First-principles data

Task: estimate the r²SCAN result for CdK2O2 (P2_1/c).
Answer: crystal density 3.84 g/cm3, ΔE vs. competing phases 34 meV per atom and cohesive energy of the solid 2.95 eV atom⁻¹

Q: What does r²SCAN give for Fe6Sn23 (Fm-3m)?
A: The crystal density is 7.62 g/cm3, the ΔE vs. competing phases is 239 meV per atom, the cohesive energy of the solid is 3.31 eV atom⁻¹ and the density of states at the Fermi energy is 0.55 per eV per atom.

Q: What does r²SCAN give for Mg4Pt9Ru3 (Pm-3m)?
A: The crystal density is 14.88 g/cm3, the ΔE vs. competing phases is 124 meV per atom, the cohesive energy of the solid is 5.24 eV atom⁻¹ and the density of states at the Fermi energy is 0.51 per eV per atom.

Q: What does r2SCAN+rVV10 give for Y12O11(O2)7 (P1)?
A: The crystal density is 5.17 g/cm3, the ΔE vs. competing phases is 40 meV per atom and the cohesive energy of the solid is 6.50 eV atom⁻¹.